First-principles data

We ran RPBE ΔSCF on r²SCAN+rVV10 geometries on an Al atom (in C4H10AlO; bonded to O and C, and to 2 N of the surface) of the adsorbed product of the step N-H* + AlMe2(OiPr) → N-AlMe(OiPr)* + CH4 on TiN(111) slab capped by a complete layer of NH in place of the next N plane (coverage 1.08 per nm²) (remark: its lab check passed, but had no case like this; an idealized termination; its calibration, in a metal, may not carry over; the product may have lower forms; the hole is probably overscreened in this small cell) and found that its core-level Al 2p3/2 binding energy (from the Fermi level, calibrated to one measured line) is 73.33 eV. We ran DD-r²SCAN on C on Si's site in β-Si3N4 (P63/m) (net spin 0 μB at charge 0 and 1 μB at charge -1) (remark: one charge is never the lowest (negative U); such values missed their lab check) and found that its emission width at 0 K (hole capture at charge -1) is 0.48 eV. When the decomposition of adsorbed Si(CH3)2(OC(CH3)(CHC(CH3)(O))) to adsorbed Si(CH3)(OC(CH3)(CHC(CH3)(O))) and adsorbed CH3 on Pt(111) is calculated with RPBE//rev-vdW-DF2, the activation barrier from the adsorbed reactant is 0.57 eV. We ran r²SCAN on HSE06 geometries on the F-Mg pair (F_O–Mg_Ti) in tetragonal strontium titanate (I4/mcm, no. 140) (charge 0, spin 1/2, on the O site with 4 Sr and 2 Ti at a mean 2.49 Å, about C1 symmetry, nucleus: O with 2 Ti at 1.92 to 2.07 Å and 2 Sr at 2.62 to 2.72 Å, 2.57 Å from the atom with the most spin) (remark: this charge is never the stable one; some of the distortion may be the host's own) and found that its quadrupole coupling eQVzz/h of ¹⁷O is -2.61 MHz and its net spin on the atom (in its Voronoi cell) is 0.157 electrons.